Calculated properties

NaAg₃HfS₄ in P-43m, applied [001]–[110] shear of +2.25% by HSE => theoretical direct gap Eg,dir 2.935 eV